First-principles data

rev-vdW-DF2 run on TiTaC2 (space group P4/mmm), neutral Ti vacancy, 32-atom cell finished: density of states within about 0.4 eV of the Fermi level = 0.261 states/eV per atom
PBEsol run on Sr2HfZrSb4 (space group P2/m, No. 10) finished: volume = 29.0 Å³/atom
HSE06 run on KMgZn3Bi3 (space group R3m, No. 160) finished: computed band gap = 0.00 eV
HSE06 run on Ag2H2F5 (space group Immm) finished: computed band gap = 0.00 eV
LDA run on Y2Cu2Ga (space group Immm, No. 71), (100) slab, film 8.2 angstroms in thickness finished: work function = 3.39 eV
HSE12 run on V12RuGe3 (space group Pmmm, No. 47) finished: density of states within about 0.4 eV of the Fermi level = 0.564 states/eV per atom
r2SCAN+D3(BJ)-ATM run on 4Hb-TaS2, iodine replacing sulfur (site 1 of 2), substituted fraction x = 1/24 finished: density of states within about 0.4 eV of the Fermi level = 0.532 states/eV per atom
HSE06+D3(BJ) run on Hf2TaS5Te (space group P3m1, No. 156), phosphorus replacing sulfur (site 4 of 5), substituted fraction x = 1/20 finished: density of states within about 0.4 eV of the Fermi level = 0.269 states/eV per atom
PET-OMAD-S (machine-learned potential) run on PtSn4 (space group P4/nbm) finished: formation energy = -0.34 eV/atom
PET-MAD-S 1.6 (machine-learned potential) run on Ru2PtCuAl2 (space group P4/mmm, No. 123), (110) slab, film 4.3 angstroms in thickness finished: surface energy = 1.93 J/m2
TM run on ZrMoO4 (space group I41/amd) finished: magnetic moment = 0.33 μB/atom
PBEsol+DMFT run on Zr4FeCo3 (space group I4/mmm, No. 139) finished: computed band gap = 0.00 eV
r²SCAN run on MnFe2Ni3 (space group Amm2, No. 38), (110) slab, film 4.9 angstroms in thickness finished: surface energy = 2.30 J/m2
SG4 run on Ti2Ni2Cu2InAl (space group P-4m2), neutral Cu-on-Ti antisite (14-fold site), 32-atom cell finished: density of states within about 0.4 eV of the Fermi level = 0.529 states/eV per atom
r²SCAN run on Ni2GeSi (space group P21/m, No. 11), (001) slab, film 11.3 angstroms in thickness finished: work function = 4.58 eV
LDA run on Rb2TeCl2Br4 (space group I4/m, No. 87) finished: hole mass (harmonic mean over directions) = 1.409 m_e
r²SCAN run on TiMo3Si2C6 (space group P3m1, No. 156), vanadium replacing titanium, substituted fraction x = 1/4 finished: substitution energy = 0.60 eV
PBEsol run on Co2NiCu (space group R3m, No. 160) finished: elastic constant C12 = 148.3 GPa, elastic constant C13 = 116.2 GPa, elastic constant C33 = 403.8 GPa, elastic constant C44 = 80.26 GPa, largest spin moment on one atom = 1.660 μB, Poisson's ratio (Hill average) = 0.300
r²SCAN run on Y3CoTe (space group P21/m, No. 11), (010) slab, film 5.8 angstroms in thickness finished: work function = 2.76 eV
r²SCAN run on β-SbO2 (space group C2/c, No. 15), (001) slab, film 3.9 angstroms in thickness (remark: doubtful: it includes the strain energy of another functional's geometry) finished: surface energy = 1.06 J/m2
HISS+SOC run on HgTl4S2 (space group P-1, No. 2), (100) slab, film 15.5 angstroms in thickness finished: computed band gap = 1.59 eV
PBEsol run on Ag2VAsO6 (space group P-1, No. 2), lead replacing silver (3-fold site), substituted fraction x = 1/8 finished: lattice constant a = 6.324 Å, lattice constant b = 6.470 Å, lattice constant c = 7.180 Å, mean distance from the doped site to its 2 nearest neighbours = 2.441 Å, change in volume per atom = 0.156 %
vdW-DF-cx run on α-Mg2C3, lithium replacing magnesium, substituted fraction x = 1/16 (remark: doubtful: the moment doesn't fit the electron count, so bands are partly filled on this k-mesh) finished: net spin moment of the cell = 0.644 μB, largest spin moment on one atom = 0.047 μB
HISS run on YCuP (space group P-6m2, No. 187), (11-20) slab, film 7.8 angstroms in thickness finished: density of states within about 0.2 eV of the Fermi level = 0.560 states/eV per atom